First-principles data

At the PET-MAD-S 1.6 (machine-learned potential) level, the $\mathrm{Li_{Mo}}$ defect (12-fold site) in B$_2$Mo$_3$ [P4/mbm] (1 of 18 replaced) shows a substitution energy of -0.07 eV.
According to r²SCAN, the $\mathrm{As_{Te}}$ defect (site 1 of 3) in Cd$_5$MgTe$_6$ [P-4m2] (1 of 12 replaced) has a substitution energy of 1.72 eV.
At the HSE06 level, the $\mathrm{Y_{Ca}}$ defect in brownmillerite Al$_2$Ca$_2$O$_5$ (1 of 8 replaced) shows a substitution energy of 0.65 eV.
At the r²SCAN level, the $\mathrm{P_{Se}}$ defect in Ga$_2$SeTe$_2$ [Cc] (1 of 6 replaced) shows a substitution energy of 1.75 eV.
According to HSE06, In substituting for Hg (site 2 of 4) in MgCd2Hg4Te7 [P1] (1 in 8) (remark: doubtful) has a substitution energy of 0.36 eV.
At the SCAN+rVV10 level, the $\mathrm{Sn_{As}}$ defect (site 6 of 6) in Al$_3$As$_6$B$_2$Ga [P3m1] (1 of 18 replaced) (remark: doubtful: it includes the strain energy of another functional's geometry) shows a substitution energy of 1.99 eV.
According to mBEEF, In substituting for Ni in V3Ni [Pm-3n] (1 in 8) (remark: doubtful: it includes the strain energy of another functional's geometry) has a substitution energy of 1.69 eV.
According to r2SCAN+SOC, Pb substituting for Ta in HfZrTaSi6 [P2] (1 in 4) (remark: doubtful: it includes the strain energy of another functional's geometry) has a substitution energy of 4.90 eV.
At the LDA level, the $\mathrm{In_{Zn}}$ defect (site 5 of 6) in Cd$_2$S$_5$Te$_3$Zn$_6$ [P3m1] (1 of 18 replaced) (remark: doubtful: it includes the strain energy of another functional's geometry) shows a substitution energy of 1.55 eV.
According to r²SCAN, the $\mathrm{Au_{Cu}}$ defect (6-fold site) in Cu$_3$In$_3$Ni$_4$ [P-3m1] (1 of 9 replaced) has a substitution energy of -0.28 eV.
At the optB86b-vdW level, the $\mathrm{Cu_{Co}}$ defect in CoCr$_3$Nb$_2$ [R-3m] (1 of 4 replaced) (remark: doubtful: it includes the strain energy of another functional's geometry) shows a substitution energy of 0.50 eV.
At the r²SCAN level, the $\mathrm{I_{Te}}$ defect in GaS$_2$SbTe [Cc] (1 of 6 replaced) (remark: doubtful: it includes the strain energy of another functional's geometry) shows a substitution energy of 0.05 eV.
At the HSE06 level, the $\mathrm{Mn_{Cu}}$ defect in stannite CdCu$_2$SiTe$_4$ [I-42m] (1 of 8 replaced) (remark: doubtful: it includes the strain energy of another functional's geometry) shows a substitution energy of 0.47 eV.
According to r²SCAN, Zn substituting for Sn in ScPt2Sn [P63/mmc] (1 in 8) (remark: doubtful) has a substitution energy of 0.28 eV.
According to HSE06, the $\mathrm{Sn_{Ga}}$ defect in Al$_2$AsGaSb$_2$ [I-4m2] (1 of 5 replaced) (remark: doubtful: it includes the strain energy of another functional's geometry) has a substitution energy of 1.54 eV.
At the LDA level, the $\mathrm{Ta_{Zn}}$ defect in TeZn [P6$_4$22] (1 of 12 replaced) (remark: doubtful: it includes the strain energy of another functional's geometry) shows a substitution energy of 2.47 eV.
At the r²SCAN level, Ge substituting for Al in TiMo6Al [Pm-3] (1 in 4) shows a substitution energy of 0.40 eV.
According to SevenNet-l3i5 (machine-learned potential), the $\mathrm{Se_{S}}$ defect (site 2 of 2) in Ag$_2$S$_3$SnTeZn [P1] (1 of 15 replaced) has a substitution energy of 0.06 eV.
At the r2SCAN+rVV10 level, I substituting for Se (site 1 of 3) in Be2Zn5S4Se3 [R3m] (1 in 9) (remark: doubtful: it includes the strain energy of another functional's geometry) shows a substitution energy of 2.79 eV.
At the PET-OMat-S (machine-learned potential) level, the $\mathrm{Pt_{Ni}}$ defect in CuAl2-type NiTa$_2$ [I4/mcm] (1 of 8 replaced) shows a substitution energy of -0.58 eV.
At the MACE-MPA-0+D3(BJ) (machine-learned potential) level, Se substituting for Br (site 4 of 5) in Y6NiBr10 [P-1] (1 in 20) shows a substitution energy of 1.05 eV.
At the PET-MAD-S 1.6 (machine-learned potential) level, the $\mathrm{Bi_{Sn}}$ defect (site 2 of 2) in CdSe$_4$Sn$_3$ [P4/mmm] (1 of 12 replaced) shows a substitution energy of 0.30 eV.
According to HSE06, the $\mathrm{Bi_{Mg}}$ defect in In$_3$Mg$_2$S$_8$Ti [R-3m] (1 of 4 replaced) has a substitution energy of 4.22 eV.
According to rVV10, the $\mathrm{F_{O}}$ defect in BaH$_4$O$_4$P$_2$ [Ccce] (1 of 16 replaced) has a substitution energy of 1.53 eV.